Computed values

formula	space group	theory	result
In3PS3	C222_1	HSE06	theoretical E_g 1.97 eV
Mn2FeSi6	P4/mmm	r²SCAN	V/N 12.6 Å3/atom
BiCuBa2	Fm-3m	r2SCAN+rVV10	D_calc 6.43 g/cm^3; E_coh per atom 3.38 eV/atom
ZnCuLuAs2	P2/m	r²SCAN	elastic shear modulus 46 GPa; Young's modulus 119 GPa
Mn2HF3	C222	r2SCAN+U	theoretical smallest direct gap 3.85 eV
NbMg2LaN4	Pnma	r²SCAN	magnetic moment 0.00 μB/atom
KLaAlNbO6	F-43m	r²SCAN	D_calc 5.56 g/cm^3; ΔE vs. competing phases 57 meV/atom; E_coh per atom 6.33 eV/atom
Be2Zr3ScB6	P6/mmm	r²SCAN	bulk modulus B 193 GPa